First-principles data

BaAsBS4 [C2/m] / PBEsol / formation enthalpy: -0.90 eV per atom
SrYAgSe₃ [No. 63] / r2SCAN+D3(BJ)-ATM / formation enthalpy: -1.77 eV per atom
HgGa4As4Se [R3m] / PBEsol / formation enthalpy: -0.29 eV per atom
Sc₂TeSe [No. 187] / LDA / formation enthalpy: -1.49 eV per atom